First-principles data

With RPBE//rev-vdW-DF2, we obtain for an adlayer of CH2CHCH2 on the Al termination of Ni2Al3(10-11) (cell cross-section 1.21 nm^2) (remark: not checked against measurements; a forced packing, past saturation) a mean reaction energy per adsorbate for forming the adlayer from CH4(g) and H2(g), at 8.3 nm⁻² of 4.52 eV.
Calculations on an adlayer of acac on Al/Ru-terminated RuAl(110) (1.77 nm² cell, acac: acetylacetonate) with rev-vdW-DF2 (remark: not checked against measurements; a forced packing, past saturation) yield a mean formation energy per adsorbate at 3.9 per nm², referenced to CH4(g), H2O(g) and H2(g) of 4.52 eV.
With optB88-vdW//rev-vdW-DF2, we obtain for an adlayer of CH on Al-terminated NiAl(100) (1.0 nm² cell) (remark: not checked against measurements) a mean reaction energy per adsorbate for forming the adlayer from CH4(g) and H2(g), at 1.0 nm⁻² of 0.56 eV, a mean reaction energy per adsorbate for forming the adlayer from CH4(g) and H2(g), at 4.0 nm⁻² of 0.89 eV, a mean reaction energy per adsorbate for forming the adlayer from CH4(g) and H2(g), at 8.0 nm⁻² of 1.10 eV, a mean reaction energy per adsorbate for forming the adlayer from CH4(g) and H2(g), at 9.0 nm⁻² of 1.11 eV, a mean reaction energy per adsorbate for forming the adlayer from CH4(g) and H2(g), at 10.0 nm⁻² of 1.36 eV and a mean reaction energy per adsorbate for forming the adlayer from CH4(g) and H2(g), at 12.1 nm⁻² of 1.69 eV.
With RPBE//rev-vdW-DF2, we obtain for adsorbed layer of C atoms on Ir(100) (cell cross-section 1.19 nm^2) (remark: the surface itself rearranges; lies above a mixture of thinner and denser layers in rev-vdW-DF2; may be far too high, as forms that rebuild the surface were set aside) a mean reaction energy per adsorbate for forming the adlayer from CH4(g) and H2(g), at 13.4 nm⁻² of 2.14 eV.
Calculations on an adlayer of acac on Al/Cu-terminated θ-CuAl2(101) (1.88 nm² cell, acac: acetylacetonate) with r2SCAN+rVV10//rev-vdW-DF2 (remark: not checked against measurements; at best metastable in rev-vdW-DF2; lies above a mixture of thinner and denser layers in rev-vdW-DF2) yield a mean formation energy per adsorbate at 2.7 per nm², referenced to CH4(g), H2O(g) and H2(g) of 4.23 eV.
Calculations on a N(CH3)2 overlayer on the Al/Cu-terminated η2-CuAl(001) surface, indexed with b < c < a (cell cross-section 1.23 nm^2) with rev-vdW-DF2 (remark: not checked against measurements; the surface itself rearranges; may be far too high, as forms that rebuild the surface were set aside) yield a mean formation energy per adsorbate at 6.5 per nm², referenced to CH4(g), NH3(g) and H2(g) of 1.72 eV.
With optB88-vdW//rev-vdW-DF2, we obtain for adsorbed layer of C atoms on Rh(100) (cell cross-section 1.16 nm^2) (remark: the surface itself rearranges) a mean reaction energy per adsorbate for forming the adlayer from CH4(g) and H2(g), at 15.5 nm⁻² of 1.55 eV.
With RPBE//rev-vdW-DF2, we obtain for an Al(CH3) adlayer on Al-terminated D0₂₃ ZrAl3(110) (cell cross-section 1.47 nm^2) (remark: not checked against measurements) a mean formation energy per adsorbate at 0.7 per nm², against Al(s), CH4(g) and H2(g) of 0.35 eV, a mean formation energy per adsorbate at 4.1 per nm², against Al(s), CH4(g) and H2(g) of 0.38 eV, a mean formation energy per adsorbate at 5.4 per nm², against Al(s), CH4(g) and H2(g) of 0.38 eV, a mean formation energy per adsorbate at 8.2 per nm², against Al(s), CH4(g) and H2(g) of 0.61 eV, a mean formation energy per adsorbate at 9.5 per nm², against Al(s), CH4(g) and H2(g) of 0.81 eV and a mean formation energy per adsorbate at 10.2 per nm², against Al(s), CH4(g) and H2(g) of 0.91 eV.